| Formula | Space group | Case | Theory | non-dissociative H2S adsorption energy with the r2SCAN functional [eV] |
|---|---|---|---|---|
| As6Pd2Rh | P2_1/c | (100) slab | r2SCAN | -0.38 |
| As3Pd | Im-3 | (100) slab | r2SCAN | -0.24 |
| Co3Ni | P6_3/mmc | (0001) slab | r2SCAN | -0.53 |
| NiSn | C2/m | (100) slab | r2SCAN | -0.47 |
| IrNiSn3 | Pnma | (100) slab | r2SCAN | -0.17 |
| Cd4MnPd5 | P4/mmm | (105) slab | r2SCAN | -0.42 |
| Mg3PPd4 | P4/nmm | (001) slab | r2SCAN | -0.13 |
| Pd4Ge3As9 | R3 | (02-21) surface | r2SCAN | -0.41 |
| NiB | Cmcm | (111) surface | r2SCAN | -0.48 |
| CoNi2 | P6_3/mmc | (0001) slab | r2SCAN | -0.48 |
| AsP3Pd3Se2 | Pbcn | (100) slab | r2SCAN | -0.30 |
| Hf3Pd2Te | I4/mmm | (001) slab | r2SCAN | -0.09 |
| Hf7Pd35Te12 | Cmmm | (010) surface | r2SCAN | -0.10 |
| Mg5PbPd5Rh | P4/nmm | (001) slab | r2SCAN | -0.16 |